Simulation summary

compound; method; remark; segregation energy from the same defect in bulk TaN (negative if bound) [eV]
diffusion of the Ta vacancy along the Σ13 (31-40) twin boundary in WC-type TaN; RPBE; not checked against measurements; -0.91